{"compound": "Ba12MgAg5", "space_group": "Immm, no. 71", "method": "DFT (r2SCAN)", "formation energy [eV per atom]": -0.15}
{"compound": "Fr3Ag2Br7", "space_group": "I4/mmm, no. 139", "method": "r2SCAN+rVV10", "unscreened plasma energy of free electrons [eV]": 2.23, "least unscreened plasma energy over polarisations [eV]": 0.21, "lowest plasmon [eV]": 1.79, "width of clear window above plasmon [eV]": 0.00, "sunlight absorbed by an opaque piece [%]": 71, "daylight through a 10 nm film [%]": 94}
{"compound": "La4CuSe3", "space_group": "P2/c, no. 13", "method": "hybrid DFT (HSE06)", "calculated band gap [eV]": 0.00}
{"compound": "Ag3Bi3SnSe8", "space_group": "R-3m, no. 166", "method": "r2SCAN+rVV10", "elastic constant (C11) [GPa]": 95.0, "elastic constant (C12) [GPa]": 39.7, "elastic constant (C13) [GPa]": 42.6, "elastic constant (C33) [GPa]": 72.9, "elastic constant (C44) [GPa]": 21.3, "elastic constant (C14) [GPa]": -5.3}
{"compound": "Ba3Sc2H2O5", "space_group": "I4/mmm, no. 139", "method": "DFT (r2SCAN)", "distance to the next valence band [eV]": 0.00}
{"compound": "Nb6Ir7Al16", "space_group": "Fm-3m, no. 225", "system": "Mössbauer hyperfine parameters of 193Ir", "method": "DFT (r2SCAN)", "mean isomer shift against Ir metal [mm/s]": 0.75}
{"compound": "Mn2AsTe2", "space_group": "R-3m, no. 166", "method": "r2SCAN+rVV10", "electrons per atom (filled shells, Mn 3d)": 5.5, "band centre from the Fermi level (filled shells, Mn 3d) [eV]": -3.34, "electrons per atom (filled shells, As 4s)": 1.8, "band centre from the Fermi level (filled shells, As 4s) [eV]": -11.18, "electrons per atom (filled shells, As 4p)": 4.1, "band centre from the Fermi level (filled shells, As 4p) [eV]": -3.28}
{"compound": "LaRhBr", "space_group": "R-3m", "method": "r2SCAN+rVV10", "field gradient Vzz (Br) [×10²¹ V/m²]": -0.85, "field gradient's asymmetry (Br)": 0.00, "quadrupole coupling size (Br) [MHz]": 6.32, "highest NQR line (Br) [MHz]": 3.16}
{"compound": "Ca2Ir3PtGe4", "space_group": "P-4m2, no. 115", "method": "DFT (r2SCAN)", "formation energy [eV per atom]": -0.71}
{"compound": "TiCo4Pt", "space_group": "F-43m", "method": "DFT (r2SCAN)", "net magnetic moment [μB per atom]": 1.07}
{"compound": "Hf3Rh", "space_group": "P4/mmm", "method": "DFT (r2SCAN)", "states at Fermi level with spin-orbit coupling [per eV per atom]": 0.92, "cohesive energy with spin-orbit coupling [eV/atom]": 6.29}
{"compound": "Ni2IrZn6", "space_group": "P-3m1, no. 164", "method": "DFT (r2SCAN)", "interband ε2 (3 eV)": 11, "interband ε2 (5 eV)": 8.9}
{"compound": "Li2Al2Si3O10·2H2O", "space_group": "Fdd2", "method": "r2SCAN shifted to the HSE06 gap", "refractive index at 589 nm (along a)": 1.50, "refractive index at 589 nm (along b)": 1.50, "refractive index at 589 nm (along c)": 1.49}
{"compound": "La3HfN4", "space_group": "Cmmm", "method": "DFT (r2SCAN)", "interband ε2 (3 eV)": 4.0, "interband ε2 (5 eV)": 5.4}
{"compound": "half-Heusler TiPdSn", "method": "DFT (r2SCAN)", "calculated least direct gap [eV]": 1.29, "calculated band gap with spin-orbit coupling [eV]": 0.53}
{"compound": "Lu(OH)2Cl", "space_group": "Pnma", "method": "r2SCAN+rVV10", "quadrupole coupling size (Cl) [MHz]": 10.8, "highest NQR line (Cl) [MHz]": 5.63}